surface reaction RuH$_{2}$(PF$_{3}$)$_{3}$_ads → RuH$_{2}$(PF$_{3}$)$_{2}$_ads + PF$_{3}$_ads over Ru(0001) by rev-vdW-DF2 (remark: this method missed its lab check; an earlier saddle may be higher) -> E$_{a}$ from the adsorbed reactant 0.16 eV
*SiH$_{2}$I$_{2}$ → *SiHI$_{2}$ + *H on NiSi$_{2}$(111) (Si-terminated) by RPBE//rev-vdW-DF2 (remark: the reactant is unbound in this method, so this means little) -> E$_{a}$ from the adsorbed reactant 0.76 eV
the reaction CH2CNH* → CH2CN* + H* on Ni-terminated δ-Ni2Si(100) (axes b < a < c) by r²SCAN+rVV10//rev-vdW-DF2 (remark: the same calculation in rev-vdW-DF2 missed its lab check) -> E$_{a}$ from the adsorbed reactant 1.19 eV, transition-state energy referenced to the vapor-phase reactant -1.10 eV
the reaction Si3H8* → SiH3SiHSiH3* + H* on Si-terminated CoSi2(111) precovered with 16.1 Si per nm², 1.12 nm² cell by optB88-vdW//rev-vdW-DF2 (remark: the same calculation in rev-vdW-DF2 missed its lab check on clean surfaces' barriers) -> E$_{a}$ from the adsorbed reactant 0.59 eV, activation barrier for the back reaction starting from separately adsorbed products 1.56 eV, transition-state energy referenced to the vapor-phase reactant 0.00 eV
scission of surface-bound Rh(CO)$_{4}$ into surface-bound Rh(CO)$_{3}$ and CO on Rh(111) predosed with O to 4.0 atoms/nm², A = 1.01 nm² by r²SCAN+rVV10//rev-vdW-DF2 (remark: the same calculation in rev-vdW-DF2 missed its lab check on clean surfaces' barriers; a ligand is bound by another atom than usual; the layer rearranges into a higher form than its reference, and a lower one may exist; the search may have missed a lower arrangement of the layer; the slab's lower magnetic state isn't used) -> E$_{a}$ from the adsorbed reactant 0.17 eV
elementary step CO_ads → C$_{ads}$ + O_ads at the Al-terminated RuAl(100) surface by r²SCAN+rVV10//rev-vdW-DF2 (remark: the same calculation in rev-vdW-DF2 missed its lab check) -> E$_{a}$ from the adsorbed reactant 0.87 eV, transition-state energy referenced to the vapor-phase reactant 0.01 eV
dissociation of adsorbed HCHO into adsorbed CH$_{2}$ and O on the Al/Sc-terminated Al$_{3}$Sc(111) surface by rev-vdW-DF2 (remark: this method missed its lab check) -> E$_{a}$ from the adsorbed reactant 0.66 eV, transition-state energy referenced to the vapor-phase reactant -1.54 eV
IrH(PF$_{3}$)* → Ir(PF$_{3}$)* + H* on Ir(111) by r²SCAN+rVV10//rev-vdW-DF2 (remark: the same calculation in rev-vdW-DF2 missed its lab check) -> E$_{a}$ from the adsorbed reactant 0.32 eV
dissociation of adsorbed CH$_{3}$CHNCH$_{3}$ into adsorbed CH$_{3}$CNCH$_{3}$ and H on the Al/Ni-terminated NiAl(110) surface by optB88-vdW//rev-vdW-DF2 (remark: the same calculation in rev-vdW-DF2 missed its lab check) -> E$_{a}$ from the adsorbed reactant 0.62 eV, transition-state energy referenced to the vapor-phase reactant -0.42 eV
reaction Al(CH3)2(Cp)* → Al(CH3)2* + (Cp)* on Al-terminated θ-CuAl2(001) by rev-vdW-DF2 (remark: this method missed its lab check; DFT didn't follow the whole path) -> E$_{a}$ from the adsorbed reactant 0.17 eV, transition-state energy referenced to the vapor-phase reactant -0.83 eV
reaction SiH3N(CH3)2* → N(CH3)2* + SiH3* on Si/Ti-terminated C54-TiSi2(131) (axes a < b < c) by optB88-vdW//rev-vdW-DF2 (remark: the same calculation in rev-vdW-DF2 missed its lab check) -> E$_{a}$ from the adsorbed reactant 0.06 eV, transition-state energy referenced to the vapor-phase reactant -1.72 eV
Br atom transfer from adsorbed SiBr$_{3}$N(CH$_{3}$)$_{2}$ to the Si-terminated (112) surface of tetragonal WSi$_{2}$, leaving SiBr$_{2}$N(CH$_{3}$)$_{2}$* by RPBE//rev-vdW-DF2 (remark: the reactant is unbound in this method, so this means little) -> E$_{a}$ from the adsorbed reactant 0.65 eV
the reaction BCl* → B* + Cl* on Mo(110) by RPBE//rev-vdW-DF2 -> E$_{a}$ from the adsorbed reactant 0.63 eV
reaction Ru(acac)2(CO)2* → Ru(CH3C(O)CC(CH3)O)(acac)(CO)2* + H* on Ru/Si-terminated CsCl-type RuSi(110), acac: acetylacetonate by rev-vdW-DF2 (remark: this method missed its lab check) -> E$_{a}$ from the adsorbed reactant 0.98 eV, transition-state energy referenced to the vapor-phase reactant -0.02 eV
reaction MoCp2(NH)* → MoCp2* + NH* on Mo/N-terminated β-Mo2N(001) by RPBE//rev-vdW-DF2 (remark: the program warned about an electronic state; the barrier may be far too high, as the path may not begin at the reactant's lowest pose) -> E$_{a}$ from the adsorbed reactant 0.80 eV
the reaction Al(CH3)2I* → Al(CH3)2* + I* on Al-terminated Al3Ta(110) by rev-vdW-DF2 (remark: this method missed its lab check; the top lies below the separated reactants or products) -> E$_{a}$ from the adsorbed reactant 0.25 eV, transition-state energy referenced to the vapor-phase reactant -1.37 eV
reaction AlCpI* → Al(Cp)* + I* on Al-terminated γ-TiAl(110) by rev-vdW-DF2 (remark: this method missed its lab check; the top lies below the separated reactants or products) -> E$_{a}$ from the adsorbed reactant 0.07 eV
the reaction CH2CHCCH* → CHCHCCH* + H* on Cu(111) by optB88-vdW//rev-vdW-DF2 (remark: the same calculation in rev-vdW-DF2 missed its lab check) -> E$_{a}$ from the adsorbed reactant 1.41 eV, transition-state energy referenced to the vapor-phase reactant 0.08 eV
elementary step SiF$_{3}$N(CH$_{3}$)$_{2}$* + * → N(CH$_{3}$)$_{2}$* + SiF$_{3}$* on tetragonal MoSi$_{2}$(112) with Si termination by optB88-vdW//rev-vdW-DF2 (remark: the same calculation in rev-vdW-DF2 missed its lab check) -> E$_{a}$ from the adsorbed reactant 0.66 eV, transition-state energy referenced to the vapor-phase reactant -0.23 eV
hydrogen transfer from adsorbed BHN(C(CH$_{3}$)(NCH$_{3}$))(CH$_{3}$) to the Ni(111) surface leaving adsorbed BN(C(CH$_{3}$)(NCH$_{3}$))(CH$_{3}$) by r²SCAN+rVV10//rev-vdW-DF2 (remark: the same calculation in rev-vdW-DF2 missed its lab check) -> E$_{a}$ from the adsorbed reactant 0.13 eV
the reaction CH3CNCH3* → CH3NCCH2* + H* on Si-terminated MnP-type RhSi(011) (axes b < a < c) by optB88-vdW//rev-vdW-DF2 (remark: the same calculation in rev-vdW-DF2 missed its lab check) -> E$_{a}$ from the adsorbed reactant 1.23 eV
HCO* dissociation to CH* and O* on the Co/Si-terminated CoSi(100) surface with 13.7 preadsorbed Si atoms per nm², A = 1.17 nm² by r²SCAN+rVV10//rev-vdW-DF2 (remark: the same calculation in rev-vdW-DF2 missed its lab check on clean surfaces' barriers; the surface itself rearranges; the barrier may be far too high, as the path may not begin at the reactant's lowest pose; the slab's lower magnetic state isn't used) -> E$_{a}$ from the adsorbed reactant 1.34 eV
the reaction CH3CH2CH2C* → CH3CH2CHC* + H* on N/Ti-terminated TiN(100) by optB88-vdW//rev-vdW-DF2 (remark: the same calculation in rev-vdW-DF2 missed its lab check) -> E$_{a}$ from the adsorbed reactant 0.92 eV
bond scission in adsorbed C$_{2}$H$_{2}$ yielding CHC* + H* on the Ni/Si termination of NiSi(010) (Miller indices for b < a < c) by rev-vdW-DF2 (remark: this method missed its lab check) -> E$_{a}$ from the adsorbed reactant 1.46 eV, transition-state energy referenced to the vapor-phase reactant -1.31 eV
cyclo[CH(SiCl$_{3}$)CHCHCHCH]* → cyclo[CH(SiCl$_{2}$)CHCHCHCH]* + Cl* on the Si-terminated (110) surface of Mo$_{3}$Si by r²SCAN+rVV10//rev-vdW-DF2 (remark: the same calculation in rev-vdW-DF2 missed its lab check; DFT didn't follow the whole path) -> E$_{a}$ from the adsorbed reactant 0.70 eV, transition-state energy referenced to the vapor-phase reactant -0.12 eV
the reaction CHCC* → CH* + C2* on Al-terminated Al3Ti(110) by optB88-vdW//rev-vdW-DF2 (remark: the same calculation in rev-vdW-DF2 missed its lab check) -> E$_{a}$ from the adsorbed reactant 1.64 eV
OH(ad) → H(ad) + O(ad) on PtSi(011) (Si termination, b < a < c) by RPBE//rev-vdW-DF2 -> E$_{a}$ from the adsorbed reactant 1.61 eV
the reaction CH2N* → CH2* + N* on W(110) by optB88-vdW//rev-vdW-DF2 (remark: the same calculation in rev-vdW-DF2 missed its lab check) -> E$_{a}$ from the adsorbed reactant 0.97 eV
dissociation of adsorbed AlCl into adsorbed Al and adsorbed Cl on Al/Ir-terminated IrAl(110) by rev-vdW-DF2 (remark: this method missed its lab check) -> E$_{a}$ from the adsorbed reactant 1.14 eV, transition-state energy referenced to the vapor-phase reactant -2.19 eV
the reaction CNH* → CN* + H* on Si-terminated TiSi(210) (axes b < c < a) by rev-vdW-DF2 (remark: this method missed its lab check) -> E$_{a}$ from the adsorbed reactant 1.05 eV
PF$_{2}$O* → PF$_{2}$* + O* on Co(0001) by RPBE//rev-vdW-DF2 -> E$_{a}$ from the adsorbed reactant 1.22 eV